Calculated properties

DFT (r2SCAN) gives cubic MnIr2Ge [Fm-3m] a magnetic moment per atom of 1.25 μB per atom. DFT (r2SCAN) predicts that rhombohedral ordered RhAl0.625Ga0.375 [R3] has a density of 8.761 g/cm^3, a mean NN distance of 2.509 angstrom, a unit cell dimension a of 6.794 angstrom and a c-axis lattice parameter of 16.61 angstrom.